First-principles data

Calculations on Cd3MgZn2Se5Te in Cm with hybrid DFT (HSE06) yield a calculated band gap of 1.9 eV.
With r2SCAN+D3(BJ), we obtain for Ga2Ir3La3 in Cmcm a calculated band gap of 0.0 eV.